r²SCAN run on Fe4Co8AlSi3 (R-3m) finished: magnetic moment = 1.44 μB/atom